First-principles data

Au₃Ba₂Ge (Pmm2) by r2SCAN -> 450 nm reflectance 44 %, 550 nm reflectance 43 %, 633 nm reflectance 54 %, 650 nm reflectance 54 %
Pt₂AgTe₃ (P3̄m1) by r2SCAN -> 450 nm reflectance 53 %, 550 nm reflectance 56 %, 633 nm reflectance 54 %, 650 nm reflectance 54 %
V2MnRu5 (I4/mmm) by r2SCAN -> 450 nm reflectance 68 %, 550 nm reflectance 68 %, 633 nm reflectance 68 %, 650 nm reflectance 68 %
SnY₃Te₂ (C2/c) by r2SCAN+rVV10 -> 450 nm reflectance 35 %, 550 nm reflectance 37 %, 633 nm reflectance 36 %, 650 nm reflectance 35 %
RhMo₅Nb₆ (Immm) by r2SCAN -> 450 nm reflectance 56 %, 550 nm reflectance 62 %, 633 nm reflectance 67 %, 650 nm reflectance 68 %
Ta2GaC MAX phase (P63/mmc) by r2SCAN -> 450 nm reflectance 47 %, 550 nm reflectance 45 %, 633 nm reflectance 48 %, 650 nm reflectance 49 %
Mg2Cu3Ga2 (C2/m) by r2SCAN -> 450 nm reflectance 63 %, 550 nm reflectance 70 %, 633 nm reflectance 69 %, 650 nm reflectance 68 %
SnBi2 (C2/m) by r2SCAN+rVV10 -> 450 nm reflectance 95 %, 550 nm reflectance 95 %, 633 nm reflectance 95 %, 650 nm reflectance 95 %
Sc4Pd2Ga5 (P2/m) by r2SCAN -> 450 nm reflectance 49 %, 550 nm reflectance 52 %, 633 nm reflectance 60 %, 650 nm reflectance 62 %
WTiP₂ (P3̄m1) by r2SCAN -> 450 nm reflectance 47 %, 550 nm reflectance 53 %, 633 nm reflectance 57 %, 650 nm reflectance 58 %
IrY₆Se₃S₂ (C2/m) by r2SCAN -> 450 nm reflectance 22 %, 550 nm reflectance 27 %, 633 nm reflectance 33 %, 650 nm reflectance 36 %
GaCu₄Sc₅ (P4/mmm) by r2SCAN -> 450 nm reflectance 35 %, 550 nm reflectance 42 %, 633 nm reflectance 48 %, 650 nm reflectance 49 %
HfAgIn2 (P4/mmm) by r2SCAN -> 450 nm reflectance 57 %, 550 nm reflectance 56 %, 633 nm reflectance 58 %, 650 nm reflectance 58 %
RuVB (P6̄2m) by r2SCAN -> 450 nm reflectance 60 %, 550 nm reflectance 59 %, 633 nm reflectance 55 %, 650 nm reflectance 55 %
PtFeW₂ (P4/mmm) by r2SCAN -> 450 nm reflectance 60 %, 550 nm reflectance 59 %, 633 nm reflectance 62 %, 650 nm reflectance 62 %
Ca2Ni3IrGa4 (P-4m2) by r2SCAN -> 450 nm reflectance 55 %, 550 nm reflectance 64 %, 633 nm reflectance 67 %, 650 nm reflectance 68 %
Y2RuPd (P4/mmm) by r2SCAN -> 450 nm reflectance 46 %, 550 nm reflectance 49 %, 633 nm reflectance 46 %, 650 nm reflectance 46 %
Ag₂Mg₃La (C2/m) by r2SCAN -> 450 nm reflectance 59 %, 550 nm reflectance 66 %, 633 nm reflectance 67 %, 650 nm reflectance 68 %
BaAg2Ga (P63/mmc) by r2SCAN -> 450 nm reflectance 45 %, 550 nm reflectance 69 %, 633 nm reflectance 62 %, 650 nm reflectance 62 %
ZnPtIr₂Mg₂Y₃ (Amm2) by r2SCAN -> 450 nm reflectance 56 %, 550 nm reflectance 53 %, 633 nm reflectance 61 %, 650 nm reflectance 63 %
AgRu₃Y₄ (P4/mmm) by r2SCAN -> 450 nm reflectance 44 %, 550 nm reflectance 48 %, 633 nm reflectance 57 %, 650 nm reflectance 58 %
Cu2NbGe (P4/mmm) by r2SCAN -> 450 nm reflectance 46 %, 550 nm reflectance 45 %, 633 nm reflectance 46 %, 650 nm reflectance 46 %
IrFe₂B (Cmcm) by r2SCAN -> 450 nm reflectance 57 %, 550 nm reflectance 59 %, 633 nm reflectance 58 %, 650 nm reflectance 58 %
Sn₂In₃RuY₃ (P6̄2m) by r2SCAN -> 450 nm reflectance 56 %, 550 nm reflectance 46 %, 633 nm reflectance 47 %, 650 nm reflectance 47 %
CuNi₃C (Pm3̄m) by r2SCAN -> 450 nm reflectance 43 %, 550 nm reflectance 59 %, 633 nm reflectance 53 %, 650 nm reflectance 51 %
AuPd₁₂Mg₃ (P4/mmm) by r2SCAN -> 450 nm reflectance 60 %, 550 nm reflectance 60 %, 633 nm reflectance 63 %, 650 nm reflectance 64 %
MoWSc₂C₃ (Cm) by r2SCAN -> 450 nm reflectance 38 %, 550 nm reflectance 46 %, 633 nm reflectance 48 %, 650 nm reflectance 49 %
Pt₉LaSr₂ (R3̄m) by r2SCAN -> 450 nm reflectance 55 %, 550 nm reflectance 59 %, 633 nm reflectance 62 %, 650 nm reflectance 62 %
Al₅IrSc (P4/mmm) by r2SCAN -> 450 nm reflectance 51 %, 550 nm reflectance 54 %, 633 nm reflectance 53 %, 650 nm reflectance 53 %
SrPd2GaSb (P4/nmm) by r2SCAN -> 450 nm reflectance 44 %, 550 nm reflectance 55 %, 633 nm reflectance 63 %, 650 nm reflectance 64 %
PtY₈Te₄Se₃ (R3̄m) by r2SCAN+rVV10 -> 450 nm reflectance 23 %, 550 nm reflectance 27 %, 633 nm reflectance 31 %, 650 nm reflectance 32 %
In₃AgPd₄Ba₂ (P4̄m2) by r2SCAN -> 450 nm reflectance 42 %, 550 nm reflectance 57 %, 633 nm reflectance 65 %, 650 nm reflectance 64 %